Calculated properties

When Ge in Fd3̄m (compression ∥ [111], all other σij = 0) is calculated with RPBE, the true compressive stress at 12% compression is 14.4 GPa, the true compressive stress at 14% compression is 16.0 GPa, the true compressive stress at 16% compression is 16.8 GPa and the true compressive stress at 18% compression is 16.4 GPa. We ran ωB97M-V//r2SCAN+rVV10 on SiMe3F adsorbed on hydroxylated α-Al2O3(0001), with 15.3 bridging OH per nm² (associative (non-dissociative) adsorption at 0.73 nm⁻²) (remark: not checked against measurements) and found that its E_slab+ads − E_slab − E_ads,free is -0.53 eV. When V_{C}-mediated N_{C} diffusion in cubic diamond (C) (path: the lowest for long-range travel, charge 0) is calculated with DFT-HSE06, the migration barrier is 5.68 eV. We ran r2SCAN+rVV10 on polar orthorhombic (Pca21) ZrO₂ with Lu on 12.5% of the cation sites and Ta on 12.5% of the cation sites (stress-free, one Zr₂₄Lu₄Ta₄O₆₄ SQS, monodomain, 1 = long axis, 3 = polarization direction with fluorite as the nonpolar reference) (remark: not checked against measurements) and found that its elastic stiffness C11 is 354 GPa, its elastic stiffness C22 is 378 GPa, its elastic stiffness C33 is 362 GPa, its elastic stiffness C23 is 123 GPa, its elastic stiffness C13 is 103 GPa and its elastic stiffness C12 is 138 GPa. We ran PBEsol ΔSCF on r2SCAN+rVV10 geometries on an F atom (bonded to Hf of the surface; accepting an H bond from O; one of 2 alike) of reacted F2 (split into 2 × F (on Hf)) on hydroxyl-covered monoclinic HfO₂(1̄11) with OH densities of 2.3 nm⁻² (terminal) and 2.3 nm⁻² (bridging) (surface coverage 0.76 nm⁻²) (remark: its lab check passed, but had no case like this; other products may be lower) and found that its F 1s core-level binding energy (CLBE, from the surface's pre-adsorption vacuum level, aligned to one measured peak) is 689.25 eV. When interstitial N in ZnO (net charge +1, S = 1 spin state, roughly Cs-symmetric) is calculated with PBEsol on HSE06 geometries (remark: such values missed their lab check; not corrected for spin contamination), the spin-spin dipolar zero-field splitting parameter D is 26571 MHz and the spin-spin ZFS parameter abs(ESS) is 188 MHz. When the Si vacancy on Mo/Si-terminated A15 Mo3Si(100) (without reconstruction, thermodynamically most stable termination) is calculated with DFT-PBEsol (remark: the same calculation in r2SCAN missed its lab check on pure metals' adatoms; a lower path may exist), the activation energy for migration along the faster of two orthogonal surface axes is 2.70 eV, the activation energy of diffusion, formation plus migration (along the faster of two perpendicular surface axes, stoichiometric crystal at 300 °C) is 5.63 eV, the activation energy for migration along the slower of two orthogonal surface axes is 4.18 eV and the activation energy of diffusion, formation plus migration (along the slower of two perpendicular surface axes, stoichiometric crystal at 300 °C) is 7.12 eV. When structurally amorphous Pt₂Si (melt-quench model) is calculated with LDA on PBEsol geometries (remark: even the perfect host changes shape in PBEsol, so it may not keep this structure; a learned potential made the glass), the g(EF) is 0.34 states/(eV atom) and the energy above the I4/mmm crystal is 0.192 eV/atom. We ran rev-vdW-DF2//r2SCAN+rVV10 on the removal of one surface atom as GaCl3(g) on hydroxylated β-Ga₂O₃(010) slab with terminal and bridging OH densities of 5.8 and 5.8 nm⁻², respectively, plus 4.4 adsorbed HCl per nm² (1.37 nm² supercell) (remark: not checked against measurements; an upper bound) and found that its removal energy of the most easily removed site found, with surface species providing any ligands is 2.81 eV. When the gas-phase reaction Hf(MeCp)Et3 → Hf(MeCp)HEt2 + C2H4 is calculated with transition-state theory on ωB97M(2)//ωB97M-V (remark: not checked against measurements; the saddle lies below the separated products), the log10 of the high-pressure-limit rate constant in s⁻¹ at 200 °C is -0.3, the log10 of the high-pressure-limit rate constant in s⁻¹ at 300 °C is 1.9 and the log10 of the high-pressure-limit rate constant in s⁻¹ at 400 °C is 3.4. When gaseous PHF2 (name: difluorophosphine) is calculated with ωB97M-V without VV10//ωB97X-D3(BJ), the μ is 1.34 D and the mean electronic polarisability at zero frequency is 4.05 Å3. We ran r2SCAN+rVV10 on Zn-substituted polar orthorhombic ZrO₂ with Zn on 3.12% of cation sites and 1.56% of the O sites vacant to compensate it ((111) film, 0% biaxial strain, Zr₃₁ZnO₆₃ SQS cell, single domain, axis 1 = long axis, axis 3 ∥ P (fluorite reference)) and found that its frozen-ion piezoelectric stress coefficient e33 is 0.62 C/m², its piezoelectric tensor component e33, internal-displacement contribution is -2.16 C/m² and its C33 at fixed internal atomic coordinates is 415 GPa. We ran r2SCAN on r2SCAN+rVV10 geometries on an F atom (bonded to Mo, and to Ir of the surface; one of 2 alike) of intact adsorbed MoF6 on Ir(111), with a quarter layer of O in fcc hollows (2×2) (coverage 0.98 per nm²) (remark: partly dissociated, with a bond stretched by over 18%; a bond of the surface opens) and found that its Bader atomic charge q(F) in the electronic ground state is -0.63 e, its Bader charge of F with the core hole (hole charge included) is -0.02 e and its number of electrons gained by the adsorbate on core-hole formation from Bader analysis, which overestimates the charge transfer is 0.50. We ran DFT (LDA) on Pb-substituted polar orthorhombic ZrO₂ with Pb on 3.12% of cation sites and 1.56% of the O sites vacant to compensate it (0 GPa, one Zr₃₁PbO₆₃ quasirandom supercell, spatially uniform +P to −P switching, cross-plane oxygen motion through Pbcm) (remark: the same calculation in r2SCAN+rVV10 missed its lab check; real films switch at far lower fields) and found that its intrinsic switching field from the maximum slope of the energy path, forward is 13.8 MV/cm and its homogeneous-switching coercive field from the path's steepest slope, backward is 13.8 MV/cm. We ran PBEsol on r2SCAN geometries on vacancy-mediated migration of Ni in AlRu in Pm3̄m (occupying the Ru lattice site, associated with a missing Ru atom) (remark: the same calculation in r2SCAN missed its lab check) and found that its activation energy for diffusion with a frozen-in vacancy concentration is 2.35 eV. When the gas-phase reaction AuCl(thf) → AuCl + THF (thf: tetrahydrofuran) is calculated with r2SCAN-D4//PBE0-D3(BJ) (remark: this method missed its lab check), the bond dissociation energy at 298 K (as an enthalpy) is 145.6 kJ/mol. We ran ωB97M(2)//PBE0-D3(BJ) on the gas-phase reaction Ti(NMe2)3(dmp) → Ti(NMe2)3 + dmp (dmp: 3-dimethylaminopropyl) (remark: not checked against measurements) and found that its bond dissociation energy at 298 K (as an enthalpy) is 290.3 kJ/mol. When an Al atom (bonded to 3 C, and to O of the surface) of intact adsorbed AlEt3 on Mo(110) surface with a 1/2 ML (2×1) oxygen overlayer in threefold sites (surface coverage 0.89 nm⁻²) is calculated with r2SCAN ΔSCF on r2SCAN+rVV10 geometries (remark: its lab check passed, but had no case like this; its calibration, in a metal, may not carry over; at best metastable, as a reacted form is lower), the Al 2p3/2 core-level binding energy relative to EF (calibrated against one experimental peak) is 72.54 eV. When dissociative electron ionisation of an isolated SiBr₄ molecule into SiBr₃⁺, atomic bromine and 2 outgoing electrons is calculated with B2GP-PLYP-D3(BJ)//ωB97X-D3(BJ) (remark: not checked against measurements), the thermochemical threshold at 0 K is 11.28 eV. We ran rev-vdW-DF2 on P2 adsorbate on Si-terminated RhSi(011) with the MnP structure (lattice axes b < a < c) and found that its shortest P-Si distance (adsorbate P, surface Si) is 2.23 Å, its shortest P-Rh distance (adsorbate P, surface Rh) is 2.42 Å and its r(P–P) within the adsorbate is 2.25 Å. When an O atom (bonded to 2 In and 2 Zn; 2.60 Å from the defect) at an O vacancy holding one H (charge -1; as H on metal; the missing O was bonded to 3 In and 1 Zn; nearest metals Zn at 1.6 Å, In at 2.0 Å, In at 2.3 Å, In at 2.5 Å and Ga at 3.6 Å) in amorphous InGaZnO4 is calculated with DFT-r2SCAN (remark: such values missed their lab check; a learned potential made the glass; metals trap two of the electrons, and in HSE06 such forms are almost never as stable as charge +1), the NQCC C_Q for ¹⁷O is -2.20 MHz and the electric-field-gradient (EFG) asymmetry η is 0.82. When the reaction Hf(NMe2)4 → C8H23HfN4* + H* (by C-H scission; Hf(NMe2)4 = tetrakis(dimethylamido)hafnium) at a full inhibitor layer of butylamine (bound by BuNH2 → C4H10N* + ½ H2; 6.1 per nm²) on bare W(110) surface (surface cell area 1.48 nm²) is calculated with r2SCAN+rVV10 (remark: not checked against measurements; from a constrained structure, not a true saddle; the inhibitors move aside, over an unknown barrier), the energy of the transition state with respect to the separated reactants is 6.23 eV, the ETS − EIS, with the adsorbed state as initial state (IS) is 6.84 eV and the shift of the transition-state energy by the inhibitor, inhibited less uninhibited surface, each at its best site is 9.85 eV. When the aqueous GeH₃-SnH₃ + OH⁻ reaction (Ge–Sn cleavage, GeSn cluster model) (microsolvated by 3 additional H2O, c(etchant) = 1 mol/L, direct path without an adduct) is calculated with ωB97M-V/SMD//B3LYP-D4 (remark: this method missed its lab check), the electronic energy change on forming the reactant complex from the isolated reactants is -20.6 kJ/mol, the electronic energy of the first transition state relative to the separated reactants (Ge-O forms and Ge-Sn breaks) is 15.6 kJ/mol, the electronic energy of the intermediate (bond cleaved, new group on the center) relative to the separated reactants is -11.5 kJ/mol, the ΔE_elec of the H-transfer transition state TS2 vs. separated reactants is 61.6 kJ/mol and the electronic energy of the post-reaction complex with respect to the separated reactants is 4.1 kJ/mol. We ran CCSD(T)//ωB97X-D3(BJ) on the process e⁻ + Ti(SiH₃)Cl₃ → TiCl₃ + SiH₃⁻ (dissociative attachment, gas phase) (remark: not checked against measurements; some of this molecule's thresholds have a large triples correction) and found that its thermochemical threshold at 0 K is 0.44 eV.